DFT results

Calculations on VMo6(10-11) (space group R-3m) (7.5-Å-thick slab) with HSE12s (remark: doubtful: it includes the strain energy of another functional's geometry) yield a surface energy per unit area of 3.61 J m-2.
With DFT (PBEsol), we obtain for YScRhPt(110) (space group P4mm) (7.0-Å-thick slab) a surface energy per unit area of 1.38 J m-2.
Calculations on CaPt2In(10-10) (space group P63/mmc) (11.8-Å-thick slab) with rev-vdW-DF2 (remark: doubtful: it includes the strain energy of another functional's geometry) yield a surface energy per unit area of 1.42 J m-2.
With DFT (PBEsol), we obtain for ZrPdIn2(001) (space group Cmcm) (10.4-Å-thick slab) a surface energy per unit area of 1.56 J m-2.